{"formula": "bare Pd(111) slab", "case": "surface Pd atom (bonded to H and 9 Pd, and to Si of the adsorbate; 0.1 Å above the adsorbate-free surface's top heavy atom) beside reacted SiH2I2 (split into SiH (on Pd), H (on Pd) and 2 × I (on Pd)), at a coverage of 0.95/nm²", "xc": "RPBE ΔSCF on r2SCAN+rVV10 geometries", "remark": "its lab check passed, but had no case like this; other products may be lower", "core-level Pd 3d5/2 binding energy (from the Fermi level, calibrated to one measured line) [eV]": 335.98, "core-level Pd 3d5/2 binding-energy shift (relative to the substrate's own line) [eV]": 0.90}